ScCuZnP₂ in P3m1, temperature: 300; Boltzmann equation in PET-MAD, on a structure that the potential relaxed and DFT didn't; share of the lattice thermal conductivity that is tunnelling between modes at 300 K by the Boltzmann equation in a learned potential 3.75 %; share of the heat-carrying phonons' scattering that is by four-phonon collisions at 300 K by the Boltzmann equation in a learned potential 20.4 %; free path beyond which half of the heat is carried at 300 K by the Boltzmann equation in a learned potential 26.1 nm; lattice thermal conductivity along a at 300 K by the Boltzmann equation in a learned potential 3.90 W/(m K); lattice thermal conductivity along b at 300 K by the Boltzmann equation in a learned potential 3.90 W/(m K); lattice thermal conductivity along c at 300 K by the Boltzmann equation in a learned potential 2.94 W/(m K)
SnGe3O8 in Cmmm, temperature: 300; Boltzmann equation in PET-MAD, on a structure that the potential relaxed and DFT didn't; share of the lattice thermal conductivity that is tunnelling between modes at 300 K by the Boltzmann equation in a learned potential 1.56 %; share of the heat-carrying phonons' scattering that is by four-phonon collisions at 300 K by the Boltzmann equation in a learned potential 2.8 %; free path beyond which half of the heat is carried at 300 K by the Boltzmann equation in a learned potential 55.3 nm; lattice thermal conductivity along a at 300 K by the Boltzmann equation in a learned potential 22.40 W/(m K); lattice thermal conductivity along b at 300 K by the Boltzmann equation in a learned potential 25.65 W/(m K); lattice thermal conductivity along c at 300 K by the Boltzmann equation in a learned potential 35.65 W/(m K)
NaCrGe₂O₆ in R3̄, temperature: 300; Boltzmann equation in PET-OMat, on a structure that the potential relaxed and DFT didn't; share of the lattice thermal conductivity that is tunnelling between modes at 300 K by the Boltzmann equation in a learned potential 5.34 %; share of the heat-carrying phonons' scattering that is by four-phonon collisions at 300 K by the Boltzmann equation in a learned potential 9.4 %; free path beyond which half of the heat is carried at 300 K by the Boltzmann equation in a learned potential 17.5 nm; lattice thermal conductivity along a at 300 K by the Boltzmann equation in a learned potential 10.07 W/(m K); lattice thermal conductivity along b at 300 K by the Boltzmann equation in a learned potential 10.07 W/(m K); lattice thermal conductivity along c at 300 K by the Boltzmann equation in a learned potential 1.31 W/(m K)
BaSn7S8 in Cm, temperature: 300; Boltzmann equation in PET-MAD, on a structure that the potential relaxed and DFT didn't; share of the lattice thermal conductivity that is tunnelling between modes at 300 K by the Boltzmann equation in a learned potential 23.22 %; share of the heat-carrying phonons' scattering that is by four-phonon collisions at 300 K by the Boltzmann equation in a learned potential 11.0 %; free path beyond which half of the heat is carried at 300 K by the Boltzmann equation in a learned potential 14.8 nm; lattice thermal conductivity along a at 300 K by the Boltzmann equation in a learned potential 1.00 W/(m K); lattice thermal conductivity along b at 300 K by the Boltzmann equation in a learned potential 1.29 W/(m K); lattice thermal conductivity along c at 300 K by the Boltzmann equation in a learned potential 0.46 W/(m K)
CeHf₇O₁₆ in P1, temperature: 300; Boltzmann equation in PET-OMat, on a structure that the potential relaxed and DFT didn't; share of the lattice thermal conductivity that is tunnelling between modes at 300 K by the Boltzmann equation in a learned potential 15.76 %; share of the heat-carrying phonons' scattering that is by four-phonon collisions at 300 K by the Boltzmann equation in a learned potential 3.6 %; free path beyond which half of the heat is carried at 300 K by the Boltzmann equation in a learned potential 21.5 nm; lattice thermal conductivity along a at 300 K by the Boltzmann equation in a learned potential 4.49 W/(m K); lattice thermal conductivity along b at 300 K by the Boltzmann equation in a learned potential 3.63 W/(m K); lattice thermal conductivity along c at 300 K by the Boltzmann equation in a learned potential 5.14 W/(m K)
BaFeN₂ in Cmce, temperature: 300; Boltzmann equation in PET-OMat, on a structure that the potential relaxed and DFT didn't; share of the lattice thermal conductivity that is tunnelling between modes at 300 K by the Boltzmann equation in a learned potential 6.69 %; share of the heat-carrying phonons' scattering that is by four-phonon collisions at 300 K by the Boltzmann equation in a learned potential 7.0 %; free path beyond which half of the heat is carried at 300 K by the Boltzmann equation in a learned potential 22.5 nm; lattice thermal conductivity along a at 300 K by the Boltzmann equation in a learned potential 3.91 W/(m K); lattice thermal conductivity along b at 300 K by the Boltzmann equation in a learned potential 1.97 W/(m K); lattice thermal conductivity along c at 300 K by the Boltzmann equation in a learned potential 3.76 W/(m K)
Mg₅ZnSb₃As in P3m1, temperature: 300; Boltzmann equation in PET-MAD, on a structure that the potential relaxed and DFT didn't; share of the lattice thermal conductivity that is tunnelling between modes at 300 K by the Boltzmann equation in a learned potential 32.77 %; share of the heat-carrying phonons' scattering that is by four-phonon collisions at 300 K by the Boltzmann equation in a learned potential 12.4 %; free path beyond which half of the heat is carried at 300 K by the Boltzmann equation in a learned potential 3.9 nm; lattice thermal conductivity along a at 300 K by the Boltzmann equation in a learned potential 0.71 W/(m K); lattice thermal conductivity along b at 300 K by the Boltzmann equation in a learned potential 0.71 W/(m K); lattice thermal conductivity along c at 300 K by the Boltzmann equation in a learned potential 0.67 W/(m K)
Ba2C3 in C2/m, temperature: 300; Boltzmann equation in PET-MAD, on a structure that the potential relaxed and DFT didn't; share of the lattice thermal conductivity that is tunnelling between modes at 300 K by the Boltzmann equation in a learned potential 1.52 %; share of the heat-carrying phonons' scattering that is by four-phonon collisions at 300 K by the Boltzmann equation in a learned potential 8.9 %; free path beyond which half of the heat is carried at 300 K by the Boltzmann equation in a learned potential 32.6 nm; lattice thermal conductivity along a at 300 K by the Boltzmann equation in a learned potential 7.40 W/(m K); lattice thermal conductivity along b at 300 K by the Boltzmann equation in a learned potential 6.21 W/(m K); lattice thermal conductivity along c at 300 K by the Boltzmann equation in a learned potential 5.70 W/(m K)
lanthanum orthoborate in Pnma, temperature: 300, grain: 20; Boltzmann equation in PET-MAD, on a structure that the potential relaxed and DFT didn't; share of the lattice thermal conductivity that is tunnelling between modes at 300 K by the Boltzmann equation in a learned potential 9.70 %; share of the heat-carrying phonons' scattering that is by four-phonon collisions at 300 K by the Boltzmann equation in a learned potential 5.9 %; free path beyond which half of the heat is carried at 300 K by the Boltzmann equation in a learned potential 13.2 nm; lattice thermal conductivity along a at 300 K by the Boltzmann equation in a learned potential 3.06 W/(m K); lattice thermal conductivity along b at 300 K by the Boltzmann equation in a learned potential 3.36 W/(m K); lattice thermal conductivity along c at 300 K by the Boltzmann equation in a learned potential 3.64 W/(m K)
SrFe₂O₄ in P2₁, temperature: 300; Boltzmann equation in PET-OMat, on a structure that the potential relaxed and DFT didn't; share of the lattice thermal conductivity that is tunnelling between modes at 300 K by the Boltzmann equation in a learned potential 34.37 %; share of the heat-carrying phonons' scattering that is by four-phonon collisions at 300 K by the Boltzmann equation in a learned potential 12.3 %; free path beyond which half of the heat is carried at 300 K by the Boltzmann equation in a learned potential 15.4 nm; lattice thermal conductivity along a at 300 K by the Boltzmann equation in a learned potential 1.39 W/(m K); lattice thermal conductivity along b at 300 K by the Boltzmann equation in a learned potential 1.14 W/(m K); lattice thermal conductivity along c at 300 K by the Boltzmann equation in a learned potential 1.47 W/(m K)
lead aluminate in Ama2, temperature: 300; Boltzmann equation in PET-MAD, on a structure that the potential relaxed and DFT didn't; share of the lattice thermal conductivity that is tunnelling between modes at 300 K by the Boltzmann equation in a learned potential 14.51 %; share of the heat-carrying phonons' scattering that is by four-phonon collisions at 300 K by the Boltzmann equation in a learned potential 13.1 %; free path beyond which half of the heat is carried at 300 K by the Boltzmann equation in a learned potential 3.2 nm; lattice thermal conductivity along a at 300 K by the Boltzmann equation in a learned potential 2.09 W/(m K); lattice thermal conductivity along b at 300 K by the Boltzmann equation in a learned potential 3.26 W/(m K); lattice thermal conductivity along c at 300 K by the Boltzmann equation in a learned potential 2.19 W/(m K)
RbNd₂AuO₅ in P4/mbm, temperature: 300; Boltzmann equation in PET-OMat, on a structure that the potential relaxed and DFT didn't; share of the lattice thermal conductivity that is tunnelling between modes at 300 K by the Boltzmann equation in a learned potential 19.31 %; share of the heat-carrying phonons' scattering that is by four-phonon collisions at 300 K by the Boltzmann equation in a learned potential 12.9 %; free path beyond which half of the heat is carried at 300 K by the Boltzmann equation in a learned potential 6.0 nm; lattice thermal conductivity along a at 300 K by the Boltzmann equation in a learned potential 1.83 W/(m K); lattice thermal conductivity along b at 300 K by the Boltzmann equation in a learned potential 1.83 W/(m K); lattice thermal conductivity along c at 300 K by the Boltzmann equation in a learned potential 2.96 W/(m K)
KBeP in P6₃/mmc, temperature: 300; Boltzmann equation in PET-MAD, on a structure that the potential relaxed and DFT didn't; share of the lattice thermal conductivity that is tunnelling between modes at 300 K by the Boltzmann equation in a learned potential 0.00 %; share of the heat-carrying phonons' scattering that is by four-phonon collisions at 300 K by the Boltzmann equation in a learned potential 19.0 %; free path beyond which half of the heat is carried at 300 K by the Boltzmann equation in a learned potential 25.3 nm; lattice thermal conductivity along a at 300 K by the Boltzmann equation in a learned potential 20.74 W/(m K); lattice thermal conductivity along b at 300 K by the Boltzmann equation in a learned potential 20.74 W/(m K); lattice thermal conductivity along c at 300 K by the Boltzmann equation in a learned potential 5.84 W/(m K)
CsBaYWO₆ in F4̄3m, temperature: 300; Boltzmann equation in PET-MAD, on a structure that the potential relaxed and DFT didn't; share of the lattice thermal conductivity that is tunnelling between modes at 300 K by the Boltzmann equation in a learned potential 7.38 %; share of the heat-carrying phonons' scattering that is by four-phonon collisions at 300 K by the Boltzmann equation in a learned potential 11.7 %; free path beyond which half of the heat is carried at 300 K by the Boltzmann equation in a learned potential 14.1 nm; lattice thermal conductivity along a at 300 K by the Boltzmann equation in a learned potential 3.20 W/(m K); lattice thermal conductivity along b at 300 K by the Boltzmann equation in a learned potential 3.20 W/(m K); lattice thermal conductivity along c at 300 K by the Boltzmann equation in a learned potential 3.20 W/(m K)
ordered Ba₀.₅Sr₀.₅Te in P3̄m1, temperature: 300; Boltzmann equation in PET-MAD, on a structure that the potential relaxed and DFT didn't; share of the lattice thermal conductivity that is tunnelling between modes at 300 K by the Boltzmann equation in a learned potential 7.03 %; share of the heat-carrying phonons' scattering that is by four-phonon collisions at 300 K by the Boltzmann equation in a learned potential 16.0 %; free path beyond which half of the heat is carried at 300 K by the Boltzmann equation in a learned potential 23.5 nm; lattice thermal conductivity along a at 300 K by the Boltzmann equation in a learned potential 4.94 W/(m K); lattice thermal conductivity along b at 300 K by the Boltzmann equation in a learned potential 4.94 W/(m K); lattice thermal conductivity along c at 300 K by the Boltzmann equation in a learned potential 4.99 W/(m K)
Ba2GaTaO6 in Fm-3m, temperature: 300; Boltzmann equation in PET-MAD, on a structure that the potential relaxed and DFT didn't; share of the lattice thermal conductivity that is tunnelling between modes at 300 K by the Boltzmann equation in a learned potential 4.37 %; share of the heat-carrying phonons' scattering that is by four-phonon collisions at 300 K by the Boltzmann equation in a learned potential 4.9 %; free path beyond which half of the heat is carried at 300 K by the Boltzmann equation in a learned potential 31.0 nm; lattice thermal conductivity along a at 300 K by the Boltzmann equation in a learned potential 9.58 W/(m K); lattice thermal conductivity along b at 300 K by the Boltzmann equation in a learned potential 9.58 W/(m K); lattice thermal conductivity along c at 300 K by the Boltzmann equation in a learned potential 9.58 W/(m K)
HgSbO₃ in P4₁2₁2, temperature: 300; Boltzmann equation in PET-MAD, on a structure that the potential relaxed and DFT didn't; share of the lattice thermal conductivity that is tunnelling between modes at 300 K by the Boltzmann equation in a learned potential 48.44 %; share of the heat-carrying phonons' scattering that is by four-phonon collisions at 300 K by the Boltzmann equation in a learned potential 10.2 %; free path beyond which half of the heat is carried at 300 K by the Boltzmann equation in a learned potential 2.3 nm; lattice thermal conductivity along a at 300 K by the Boltzmann equation in a learned potential 0.96 W/(m K); lattice thermal conductivity along b at 300 K by the Boltzmann equation in a learned potential 0.96 W/(m K); lattice thermal conductivity along c at 300 K by the Boltzmann equation in a learned potential 1.21 W/(m K)
Ag₂ZnSiO₄ in P2₁/c, temperature: 300; Boltzmann equation in PET-MAD, on a structure that the potential relaxed and DFT didn't; share of the lattice thermal conductivity that is tunnelling between modes at 300 K by the Boltzmann equation in a learned potential 46.52 %; share of the heat-carrying phonons' scattering that is by four-phonon collisions at 300 K by the Boltzmann equation in a learned potential 18.0 %; free path beyond which half of the heat is carried at 300 K by the Boltzmann equation in a learned potential 2.9 nm; lattice thermal conductivity along a at 300 K by the Boltzmann equation in a learned potential 1.00 W/(m K); lattice thermal conductivity along b at 300 K by the Boltzmann equation in a learned potential 0.67 W/(m K); lattice thermal conductivity along c at 300 K by the Boltzmann equation in a learned potential 0.74 W/(m K)
PbCu₂O₂ in C2/c, temperature: 300; Boltzmann equation in PET-MAD, on a structure that the potential relaxed and DFT didn't; share of the lattice thermal conductivity that is tunnelling between modes at 300 K by the Boltzmann equation in a learned potential 4.94 %; share of the heat-carrying phonons' scattering that is by four-phonon collisions at 300 K by the Boltzmann equation in a learned potential 16.1 %; free path beyond which half of the heat is carried at 300 K by the Boltzmann equation in a learned potential 20.7 nm; lattice thermal conductivity along a at 300 K by the Boltzmann equation in a learned potential 3.65 W/(m K); lattice thermal conductivity along b at 300 K by the Boltzmann equation in a learned potential 2.87 W/(m K); lattice thermal conductivity along c at 300 K by the Boltzmann equation in a learned potential 3.51 W/(m K)
TiSn2O6 in P42/mnm, temperature: 300; Boltzmann equation in PET-MAD, on a structure that the potential relaxed and DFT didn't; share of the lattice thermal conductivity that is tunnelling between modes at 300 K by the Boltzmann equation in a learned potential 2.00 %; share of the heat-carrying phonons' scattering that is by four-phonon collisions at 300 K by the Boltzmann equation in a learned potential 4.0 %; free path beyond which half of the heat is carried at 300 K by the Boltzmann equation in a learned potential 55.1 nm; lattice thermal conductivity along a at 300 K by the Boltzmann equation in a learned potential 18.52 W/(m K); lattice thermal conductivity along b at 300 K by the Boltzmann equation in a learned potential 18.52 W/(m K); lattice thermal conductivity along c at 300 K by the Boltzmann equation in a learned potential 20.34 W/(m K)
BeGaBSe₄ in I4̄, temperature: 300; Boltzmann equation in PET-MAD, on a structure that the potential relaxed and DFT didn't; share of the lattice thermal conductivity that is tunnelling between modes at 300 K by the Boltzmann equation in a learned potential 0.32 %; share of the heat-carrying phonons' scattering that is by four-phonon collisions at 300 K by the Boltzmann equation in a learned potential 3.3 %; free path beyond which half of the heat is carried at 300 K by the Boltzmann equation in a learned potential 125.4 nm; lattice thermal conductivity along a at 300 K by the Boltzmann equation in a learned potential 13.53 W/(m K); lattice thermal conductivity along b at 300 K by the Boltzmann equation in a learned potential 13.53 W/(m K); lattice thermal conductivity along c at 300 K by the Boltzmann equation in a learned potential 18.06 W/(m K)
Cu₄SnP₁₀ in R3m, temperature: 300; Boltzmann equation in PET-MAD, on a structure that the potential relaxed and DFT didn't; share of the lattice thermal conductivity that is tunnelling between modes at 300 K by the Boltzmann equation in a learned potential 6.00 %; share of the heat-carrying phonons' scattering that is by four-phonon collisions at 300 K by the Boltzmann equation in a learned potential 12.0 %; free path beyond which half of the heat is carried at 300 K by the Boltzmann equation in a learned potential 9.3 nm; lattice thermal conductivity along a at 300 K by the Boltzmann equation in a learned potential 2.43 W/(m K); lattice thermal conductivity along b at 300 K by the Boltzmann equation in a learned potential 2.43 W/(m K); lattice thermal conductivity along c at 300 K by the Boltzmann equation in a learned potential 2.43 W/(m K)
PbHfO₄ in P2/m, temperature: 300; Boltzmann equation in PET-MAD, on a structure that the potential relaxed and DFT didn't; share of the lattice thermal conductivity that is tunnelling between modes at 300 K by the Boltzmann equation in a learned potential 4.69 %; share of the heat-carrying phonons' scattering that is by four-phonon collisions at 300 K by the Boltzmann equation in a learned potential 5.8 %; free path beyond which half of the heat is carried at 300 K by the Boltzmann equation in a learned potential 30.5 nm; lattice thermal conductivity along a at 300 K by the Boltzmann equation in a learned potential 9.57 W/(m K); lattice thermal conductivity along b at 300 K by the Boltzmann equation in a learned potential 14.38 W/(m K); lattice thermal conductivity along c at 300 K by the Boltzmann equation in a learned potential 11.95 W/(m K)
InGeP in P3m1, temperature: 300; Boltzmann equation in PET-MAD, on a structure that the potential relaxed and DFT didn't; share of the lattice thermal conductivity that is tunnelling between modes at 300 K by the Boltzmann equation in a learned potential 0.00 %; share of the heat-carrying phonons' scattering that is by four-phonon collisions at 300 K by the Boltzmann equation in a learned potential 15.0 %; free path beyond which half of the heat is carried at 300 K by the Boltzmann equation in a learned potential 279.2 nm; lattice thermal conductivity along a at 300 K by the Boltzmann equation in a learned potential 31.37 W/(m K); lattice thermal conductivity along b at 300 K by the Boltzmann equation in a learned potential 31.37 W/(m K); lattice thermal conductivity along c at 300 K by the Boltzmann equation in a learned potential 29.37 W/(m K)
ordered Ge₀.₇₅Si₀.₂₅O₂ in Pmmm, temperature: 300, grain: 20; Boltzmann equation in PET-MAD, on a structure that the potential relaxed and DFT didn't; share of the lattice thermal conductivity that is tunnelling between modes at 300 K by the Boltzmann equation in a learned potential 1.23 %; share of the heat-carrying phonons' scattering that is by four-phonon collisions at 300 K by the Boltzmann equation in a learned potential 2.4 %; free path beyond which half of the heat is carried at 300 K by the Boltzmann equation in a learned potential 54.4 nm; lattice thermal conductivity along a at 300 K by the Boltzmann equation in a learned potential 28.47 W/(m K); lattice thermal conductivity along b at 300 K by the Boltzmann equation in a learned potential 33.53 W/(m K); lattice thermal conductivity along c at 300 K by the Boltzmann equation in a learned potential 51.96 W/(m K)
MgNb6O16 in P1, temperature: 300; Boltzmann equation in PET-MAD, on a structure that the potential relaxed and DFT didn't; share of the lattice thermal conductivity that is tunnelling between modes at 300 K by the Boltzmann equation in a learned potential 23.71 %; share of the heat-carrying phonons' scattering that is by four-phonon collisions at 300 K by the Boltzmann equation in a learned potential 6.0 %; free path beyond which half of the heat is carried at 300 K by the Boltzmann equation in a learned potential 12.1 nm; lattice thermal conductivity along a at 300 K by the Boltzmann equation in a learned potential 4.04 W/(m K); lattice thermal conductivity along b at 300 K by the Boltzmann equation in a learned potential 4.02 W/(m K); lattice thermal conductivity along c at 300 K by the Boltzmann equation in a learned potential 3.27 W/(m K)
Ba₃Lu₂Sc₂O₉ in R3̄, temperature: 300; Boltzmann equation in PET-MAD, on a structure that the potential relaxed and DFT didn't; share of the lattice thermal conductivity that is tunnelling between modes at 300 K by the Boltzmann equation in a learned potential 21.39 %; share of the heat-carrying phonons' scattering that is by four-phonon collisions at 300 K by the Boltzmann equation in a learned potential 12.5 %; free path beyond which half of the heat is carried at 300 K by the Boltzmann equation in a learned potential 13.7 nm; lattice thermal conductivity along a at 300 K by the Boltzmann equation in a learned potential 2.01 W/(m K); lattice thermal conductivity along b at 300 K by the Boltzmann equation in a learned potential 2.01 W/(m K); lattice thermal conductivity along c at 300 K by the Boltzmann equation in a learned potential 2.49 W/(m K)
CdAlSbTe in R3m, temperature: 300; Boltzmann equation in PET-MAD, on a structure that the potential relaxed and DFT didn't; share of the lattice thermal conductivity that is tunnelling between modes at 300 K by the Boltzmann equation in a learned potential 0.63 %; share of the heat-carrying phonons' scattering that is by four-phonon collisions at 300 K by the Boltzmann equation in a learned potential 21.2 %; free path beyond which half of the heat is carried at 300 K by the Boltzmann equation in a learned potential 64.7 nm; lattice thermal conductivity along a at 300 K by the Boltzmann equation in a learned potential 9.03 W/(m K); lattice thermal conductivity along b at 300 K by the Boltzmann equation in a learned potential 9.03 W/(m K); lattice thermal conductivity along c at 300 K by the Boltzmann equation in a learned potential 6.55 W/(m K)
Ca₂ZnSb₂ in Cmc2₁, temperature: 300; Boltzmann equation in PET-MAD, on a structure that the potential relaxed and DFT didn't; share of the lattice thermal conductivity that is tunnelling between modes at 300 K by the Boltzmann equation in a learned potential 16.90 %; share of the heat-carrying phonons' scattering that is by four-phonon collisions at 300 K by the Boltzmann equation in a learned potential 16.1 %; free path beyond which half of the heat is carried at 300 K by the Boltzmann equation in a learned potential 7.1 nm; lattice thermal conductivity along a at 300 K by the Boltzmann equation in a learned potential 1.35 W/(m K); lattice thermal conductivity along b at 300 K by the Boltzmann equation in a learned potential 0.71 W/(m K); lattice thermal conductivity along c at 300 K by the Boltzmann equation in a learned potential 1.02 W/(m K)
burnt lime in Fm3̄m, temperature: 300, grain: 20; Boltzmann equation in PET-MAD, on a structure that the potential relaxed and DFT didn't; share of the lattice thermal conductivity that is tunnelling between modes at 300 K by the Boltzmann equation in a learned potential 0.56 %; share of the heat-carrying phonons' scattering that is by four-phonon collisions at 300 K by the Boltzmann equation in a learned potential 10.0 %; free path beyond which half of the heat is carried at 300 K by the Boltzmann equation in a learned potential 31.5 nm; lattice thermal conductivity along a at 300 K by the Boltzmann equation in a learned potential 27.21 W/(m K); lattice thermal conductivity along b at 300 K by the Boltzmann equation in a learned potential 27.21 W/(m K); lattice thermal conductivity along c at 300 K by the Boltzmann equation in a learned potential 27.21 W/(m K) [experiment: CaO (rock salt, Fm-3m): thermal conductivity = 29 W/(m K) (293 K)]
CdAs in Pbca, temperature: 300; Boltzmann equation in PET-MAD, on a structure that the potential relaxed and DFT didn't; share of the lattice thermal conductivity that is tunnelling between modes at 300 K by the Boltzmann equation in a learned potential 9.05 %; share of the heat-carrying phonons' scattering that is by four-phonon collisions at 300 K by the Boltzmann equation in a learned potential 12.0 %; free path beyond which half of the heat is carried at 300 K by the Boltzmann equation in a learned potential 40.1 nm; lattice thermal conductivity along a at 300 K by the Boltzmann equation in a learned potential 1.27 W/(m K); lattice thermal conductivity along b at 300 K by the Boltzmann equation in a learned potential 1.39 W/(m K); lattice thermal conductivity along c at 300 K by the Boltzmann equation in a learned potential 1.59 W/(m K)
Li₂Hg₂SnSe₅ in C2, temperature: 300; Boltzmann equation in PET-MAD, on a structure that the potential relaxed and DFT didn't; share of the lattice thermal conductivity that is tunnelling between modes at 300 K by the Boltzmann equation in a learned potential 19.45 %; share of the heat-carrying phonons' scattering that is by four-phonon collisions at 300 K by the Boltzmann equation in a learned potential 30.2 %; free path beyond which half of the heat is carried at 300 K by the Boltzmann equation in a learned potential 19.9 nm; lattice thermal conductivity along a at 300 K by the Boltzmann equation in a learned potential 0.49 W/(m K); lattice thermal conductivity along b at 300 K by the Boltzmann equation in a learned potential 0.46 W/(m K); lattice thermal conductivity along c at 300 K by the Boltzmann equation in a learned potential 0.45 W/(m K)